OFR2 predicts that cubic NbAlPbSrO₆ (space group No. 216) has a formation energy of -2.7 eV/atom.
r2SCAN+SOC predicts that AuAgF6 (space group P312) has a formation energy of -1.2 eV/atom.
PET-OMat-S (machine-learned potential) predicts that Y2S3 (space group C2/c) has a formation energy of -2.1 eV/atom. Experiment gives Y2S3 (P21/m) a formation enthalpy of -2.446 eV/atom (298 K).
RPA@PBEsol gives trigonal Fe₂Si (space group No. 164) (remark: doubtful: it includes the strain energy of another functional's geometry) a formation energy of -0.3 eV/atom. Measurements on Fe2Si (phase not stated) find a formation enthalpy of -77.9 kJ/mol.
DFT-LDA gives TaCuGe2 (space group P4/mmm) a formation energy of 0.0 eV/atom.
PET-OMat-S (machine-learned potential) predicts that trigonal Hg₅Pb₃S₆Se₂ (space group No. 156) has a formation energy of -0.2 eV/atom.
PET-OMat-S (machine-learned potential) gives tetragonal NbTbSi (space group No. 129) a formation energy of -0.6 eV/atom.
AM05 gives orthorhombic AlGaLiSc (space group No. 47) a formation energy of -0.4 eV/atom.